| crystal | case | functional | remark | result |
|---|---|---|---|---|
| atomic O adsorbed on Ru(0001) precovered with 2.0 tmm per nm² | 1.02 nm² cell, tmm: trimethylenemethane | optB88-vdW//rev-vdW-DF2 | the same calculation in rev-vdW-DF2 missed its lab check on clean surfaces | formation energy referenced to gas-phase H2O and H2 -0.61 eV; coverage-induced change in adsorption energy from the clean surface (positive if weaker) 0.07 eV |
| fluorine interstitial in low-density a-InGaZnO4 with a density of 5.53 g cm⁻³ | site occupied as fluoride at defect charge -1, F shared by two Zn cations 1.95 and 2.08 Å away, electron chemical potential at the CBM, ½F2 reference state | DFT-HSE06 | a learned potential made the glass; not checked against measurements; one site in one model | E_form, charge state -1 -3.16 eV |